bare Ru(0001) surface relative to amorphous TiO2 with 4.1 OH nm⁻², initial uptake of tricarbonyl(trimethylenemethane)ruthenium after the inhibitor butylphosphonic acid (100 Pa; a full layer wherever it stays), 10 Pa precursor partial pressure by transition-state theory on rev-vdW-DF2//r²SCAN+rVV10 (no better than guessing on published processes) (remark: this method missed its lab check on sticking probabilities; first steps on ideal surfaces, not a film's selectivity; one patch of a glass that a learned potential made; this approach missed its lab check on selectivity; uptake on Ru(0001) is rough; uptake on TiO2 may be too high) → log10 of the ratio of the uptake rate on Ru(0001) to that on TiO2 at 150 °C -52.4, log10 of the ratio of the uptake rate on Ru(0001) to that on TiO2 at 250 °C -42.5